Computed values

Within r²SCAN ΔSCF on r²SCAN+rVV10 geometries, a surface Al atom (bonded to 3 N; 2.0 Å below the adsorbate-free surface's top heavy atom) beside intact adsorbed HNMe2 on (0001) surface of AlN with three fluorine atoms for every four outermost aluminum atoms (at a coverage of 1.00/nm²) (remark: its lab check passed, but had no case like this; the slab has an unscreened polarization field; the slab's own field lowers the top's lines by roughly 0.55 eV against the substrate's; a bond of the surface opens) is found to have an Al 2p3/2 binding energy shift relative to the substrate peak of 0.64 eV and an initial-state contribution to the Al 2p3/2 core-level shift relative to the substrate peak of 0.49 eV.
A Ga atom (neighbours O at 1.89, 1.90, 1.97 and 2.01 Å; H at 1.62 Å; nearest metal Ga at 2.97 Å; 1.62 Å from the defect) at an O vacancy holding two H (charge 0; as two H on metals; the missing O was bonded to 3 Ga; nearest metals Ga at 1.7 Å, Ga at 1.9 Å, Ga at 2.0 Å, Ga at 3.2 Å and Zn at 3.2 Å) in a-GaZnO (Ga:Zn = 5:1) was studied in r²SCAN ΔSCF (remark: not checked against measurements; a learned potential made the glass; includes a lasting rearrangement of the glass), where its Ga 2p XPS binding energy shift vs. the mean over Ga atoms in the defect-free film equals -0.32 eV.
Within rev-vdW-DF2, Mo(NH3)P(PF3)3 adsorbed on Mo/N-terminated β-Mo2N(001) (remark: some starts fell apart, so it may be short-lived) is found to have a shortest Mo-N distance (adsorbate Mo, surface N) of 2.27 angstrom, a shortest bond from adsorbate Mo to surface Mo of 2.89 angstrom, a shortest F-Mo distance (adsorbate F, surface Mo) of 2.29 angstrom, a shortest P-Mo distance (adsorbate P, surface Mo) of 2.51 angstrom, a r_max(Mo–P), adsorbate-internal bonds of 2.71 angstrom and a r_max(F–P), adsorbate-internal bonds of 1.70 angstrom.
Within CCSD(T) with a fixed core hole on r²SCAN+rVV10 geometries, a Si atom (bonded to 3 H and N) of gaseous (dimethylamino)silane (SiH3(NMe2)) (isolated, in vacuum) is found to have a Si 2p3/2 BE shift from Si with 4 bonded H neighbors in SiH4 vapor of -0.38 eV.
Cd on Hf's site in monoclinic HfO2 (P21/c) (charge -1, spin 1/2, about C1 symmetry, nucleus: O with 2 Hf at 1.98 to 2.04 Å and 1 Cd at 2.15 Å, 2.76 Å from the atom with the most spin) was studied in r²SCAN on HSE06 geometries (remark: this charge is never the stable one), where its ¹⁷O quadrupole coupling constant equals -1.62 MHz and its ∫(ρ↑ − ρ↓) dV over the atom's Voronoi cell equals 0.049 electrons.
An O atom (neighbours Ga at 1.83 Å (which has 4 O), Ga at 1.83 Å (2 O), Zn at 2.00 Å (4 O); 2.89 Å from the defect) at an O vacancy holding one H (charge 0; as H on metal; the missing O was bonded to 1 Ga and 2 Zn; nearest metals Zn at 1.6 Å, Zn at 1.8 Å, Ga at 2.2 Å, Zn at 3.3 Å and Ga at 3.3 Å) in a-InGaZnO4 (low density, 5.53 g/cc) was studied in DFT (r2SCAN) (remark: not checked against measurements; a learned potential made the glass; this form is never the stable one in HSE06), where its oxygen-17 isotropic hyperfine coupling (HFC) equals -43.0 MHz, its ¹⁷O hyperfine principal value (smallest in magnitude) equals -28.3 MHz, its principal value of A(¹⁷O) with the second-largest magnitude equals -28.5 MHz and its ¹⁷O HFC tensor principal value of greatest magnitude equals -72.1 MHz.
Within r²SCAN+rVV10, polar orthorhombic (Pca21) Hf0.5Zr0.5O2 with Al on 6.25% of the cation sites and W on 3.12% of the cation sites (at zero stress, one Zr15Hf14Al2WO64 SQS realization, spatially uniform switching, roles of polar and spacer layers exchanged) (remark: not checked against measurements; another path to the same state is lower) is found to have a switching barrier Eb of 50.7 meV per formula unit.
Within G0W0@ωB97X-D3(BJ)//ωB97X-D3(BJ), gaseous Bi(OH)3 (name: trihydroxobismuth) (remark: not checked against measurements) is found to have a binding energy of occupied level 2, counted from the highest, with levels of like energy grouped of 11.3 eV, a binding energy of occupied level 3, counted from the highest, with levels of like energy grouped of 12.4 eV, a binding energy of occupied level 4, counted from the highest, with levels of like energy grouped of 12.5 eV, a binding energy of occupied level 5, counted from the highest, with levels of like energy grouped of 14.5 eV, a binding energy of occupied level 6, counted from the highest, with levels of like energy grouped of 16.2 eV and a binding energy of occupied level 7, counted from the highest, with levels of like energy grouped of 19.8 eV.
Within HISS, single hydrogen atom at an oxygen vacancy site in amorphous In-Ga-Sn oxide, cation ratio In:Ga:Sn = 4:1:1 (averaged over sites) (remark: a learned potential made the glass; not checked against measurements; in r2SCAN it would probably ionise first at some sites) is found to have a lowest single-hop barrier from metal-bound H to hydroxyl, charge state +1 of 1.25 eV and a lowest saddle-point energy relative to the initial site for one H hop between metals, q = +1 of 1.97 eV.
Within LAK on r²SCAN geometries, a Zn atom (bonded to 4 O at 1.87 to 2.07 Å) in a-InZnO (In:Zn = 1:3) (pristine, quenched model 7) (remark: such values missed their lab check; a learned potential made the glass) is found to have a C_Q (e²qQ/h) of ⁶⁷Zn of -22.2 MHz.
an O interstitial near where Al2O3 meets the (0001) face of Al0.25Ga0.75N (0.5 Å into the Al0.25Ga0.75N from interface 1, the Ga face, (0001), of Al0.25Ga0.75N against Al2O3, bonded to 1 Al + 3 Ga at charge +2, bonded to 1 Al + 2 Ga at charge -2, Fermi level at the VBM of Al0.25Ga0.75N, against O2 molecules) was studied in DFT (r2SCAN) (remark: one site in one model; includes a wider rearrangement of the stack; its depth differs with its charge; not checked against measurements), where its ΔEf, charge state -1 equals 3.01 eV.
Within hybrid DFT (HSE06), an As vacancy near the heterointerface of In0.5Al0.5As grown pseudomorphically on In0.5Ga0.5As(001) (6.6 angstroms inside the In0.5Ga0.5As from interface 1, at a site with 2 Ga and 2 In bonds) (remark: one site in one model; one charge is only metastable; not converged with the cell's size; this method missed its lab check) is found to have a Fermi level position above the In0.5Al0.5As VBM where the stable charge state changes between 0 and -1 of 0.91 eV, a trap level (0/-1) below EC of In0.5Al0.5As of 0.43 eV, a Fermi level position above the In0.5Ga0.5As VBM where the stable charge state changes between -1 and -2 of 1.17 eV, a trap level (-1/-2) below EC of In0.5Ga0.5As of -0.65 eV, a Fermi level position above the In0.5Al0.5As VBM where the stable charge state changes between -1 and -2 of 1.39 eV and a trap level (-1/-2) below EC of In0.5Al0.5As of -0.06 eV.